{"formula": "BiInPt2Ti2", "sg": "Fdd2, No. 43", "case": "substitutional Au impurity at the Pt site, substitution level 1/8", "xc": "GGA-PBEsol", "remark": "doubtful", "net spin moment of the cell [μB]": 0.256, "largest spin moment on one atom [μB]": 0.042}
{"formula": "keithconnite (Pd20Te7)", "case": "substitutional Mo impurity at the Pd site (site 1 of 4), substitution level 1/20", "xc": "DFT-LDA", "remark": "doubtful: it includes the strain energy of another functional's geometry", "substitution energy [eV]": 1.53}